Computed values

HSE06 on r2SCAN+rVV10 geometries run on zinc blende AlN with Ca on 16.7% of the cation sites and Hf on 16.7% of the cation sites, stress-free, one quasi-random Al32Ca8Hf8N48 cell (remark: not checked against measurements) finished: highest filled level relative to the wurtzite phase's (aligned at the anions) = -0.28 eV, lowest empty level relative to the wurtzite phase's (aligned at the anions) = -0.30 eV